DFT results

Formula & Symmetry & Case & Theory & Remark & Result & expt. \\
\hline
Ge5STe4 & Cm & - & DFT-HSE06 & - & theoretical band gap 0.6 eV & - \\
Mo$_{3}$WSSe$_{7}$ & P3m1, trigonal & Ta on the Mo site (TaMo) (site 1 of 3), 1 in 9 & DFT-PBEsol & doubtful & net spin magnetisation per cell 0.168 μB; largest atomic spin magnetic moment 0.042 μB & - \\
V6IrCo & Pm-3 & Ni substituting for Co, 1 in 4 & DFT-PBEsol & - & unit-cell parameter a 4.670 Å; average bond length at the dopant site (12 nearest neighbors) 2.615 Å; atomic volume change ΔΩ/Ω$_{0}$ 0.145 % & - \\
Cu3Au-type Ir$_{3}$Zr(111) surface & - & 9.2 Å film & DFT-PBEsol & - & density of states within about 0.2 eV of the Fermi energy 1.138 states/eV per atom & - \\
NbSTe & R3m, rhombohedral & 2D slab, 2 layers & DFT (LDA) & - & density of states within about 0.2 eV of the Fermi energy 1.091 states/eV per atom & - \\
α-gallium & - & substitutional Al (AlGa), 1 in 32 & DFT-PBEsol & - & density of states within about 0.4 eV of the Fermi energy 0.221 states/eV per atom & - \\
Al$_{4}$P$_{2}$AsSb(11-20) surface & R3m, rhombohedral & 8.0 Å film & revPBE+D3(BJ) & doubtful: it includes the strain energy of another functional's geometry & surface energy σ 1.0 J m-2 & - \\
GaInPSb & Pmm2, orthorhombic & - & SevenNet-l3i5 (machine-learned potential) & - & volume per atom 28 Å^3/atom & - \\
PdPtGeSi(100) surface & Pmn2$_{1}$, orthorhombic & 5.4 Å film & WC & - & density of states within about 0.2 eV of the Fermi energy 0.494 states/eV per atom & - \\
Hf4C3N & Pm-3m & Se substituting for C, 1 in 12 & DFT-r2SCAN & doubtful & ΔE$_{sub}$ 2.3 eV & - \\
ZnMg$_{3}$Se$_{4}$ & P-43m, cubic & - & DFT-PBEsol & - & B$_{0}$ 52 GPa & - \\
AlScN$_{2}$(11-20) surface & P3m1, trigonal & 10.0 Å film & DFT-HSE06 & - & IP 4.9 eV & - \\
GaAlO3 & Cc & (010) surface, 11.2 Å film & DFT-PBE & doubtful: it includes the strain energy of another functional's geometry & surface energy σ 1.1 J m-2 & - \\
4H-gallium selenide & - & 2D slab, 2 layers & r2SCAN+D3(BJ) & - & electron effective mass m* 0.15 m0 & - \\
Pd2Si & P-62m & (10-10) surface, 5.7 Å film & DFT-PBE & - & surface energy σ 1.4 J m-2 & - \\
CuNiCo & - & (100)-oriented slab, about 12 Å thick ({0001} on the underlying hexagonal axes) & DFT-PBEsol & - & density of states within about 0.2 eV of the Fermi energy 1.127 states/eV per atom; spin polarization ratio near the Fermi energy -68.15 %; largest atomic spin magnetic moment 1.718 μB & - \\
Nb2CN & P3m1 & (11-20) surface, 8.1 Å film & DFT-PBE & - & WF 3.9 eV & - \\
Ge$_{4}$Si$_{3}$C & R3m, rhombohedral & Ga on the Si site (GaSi) (site 1 of 3), 1 in 12 & PET-OMAD-S (machine-learned potential) & - & ΔE$_{sub}$ -0.7 eV & - \\
Al3BP4 & P-43m & - & DFT (LDA) & doubtful & ε(0) 11 & - \\
Nb2VN3 & Pmn21 & (100) surface, 4.4 Å film & PET-MAD-S 1.6 (machine-learned potential) & - & surface energy σ 3.2 J m-2 & - \\
NbV3Se8 & C2/m & - & DFT-PBEsol & - & net magnetic moment μ 0.3 Bohr magnetons per atom & - \\
IrK$_{4}$O$_{4}$ & I4/m, tetragonal & neutral interstitial Ir (Ir$_{i}$), 36-atom cell & DFT-PBEsol & - & largest atomic shift in the host crystal 1.111 Å & - \\
CrMoO6 & Pmc21 & - & DFT-PBEsol & doubtful & hole effective mass m$_{h}$* harmonically averaged over directions 3.295 m0 & - \\
ScGeBi$_{3}$Te$_{7}$ & P3m1, trigonal & neutral Te monovacancy (VTe) (site 4 of 7), 36-atom cell & r2SCAN+rVV10 & - & avg. 1NN radial relaxation around the defect (+ outward, − inward) -0.242 Å; largest atomic shift in the host crystal 0.251 Å & - \\
Al$_{2}$Ga$_{2}$PSb$_{3}$ & R3m, rhombohedral & neutral P monovacancy (VP), 32-atom cell, from the pure elements & DFT-PBEsol & - & E$_{form}$ 2.4 eV & - \\
HfTiO4 & I41md & - & DFT-PBE & - & energy of mixing ΔE$_{mix}$ (reference states: TiO$_{2}$ and HfO$_{2}$, both in space group P42/mnm) 16.82 meV atom⁻¹ & - \\
niobium(001) surface & Im-3m, cubic & 19.6 Å film & WC & doubtful: it includes the strain energy of another functional's geometry & surface energy σ 2.6 J m-2 & Nb (Im-3m): mean surface energy 2.1 J/m² (high temperature, near melting point) \\
TaSi$_{3}$C$_{4}$ & P3m1, trigonal & - & GFN1-xTB (tight binding) & - & density of states within about 0.4 eV of the Fermi energy 0.309 states/eV per atom & - \\
HgAg$_{2}$SiTe$_{4}$ & I-42m, tetragonal & - & DFT-r2SCAN & - & theoretical band gap 0.2 eV & - \\
ReRu & R-3m & neutral Re-on-Ru antisite, 32-atom cell & DFT-PBEsol & - & density of states within about 0.4 eV of the Fermi energy 0.931 states/eV per atom & - \\
Al$_{2}$NP & P3m1, trigonal & - & DFT-PBE & - & volume per atom 15 Å^3/atom & - \\
GaScY$_{6}$N$_{8}$ & C2/m, monoclinic & - & r2SCAN+D3(BJ) & - & theoretical largest E$_{g}$ near the Fermi energy 0.733 eV; theoretical energy gap between occupied and unoccupied states 0.733 eV & - \\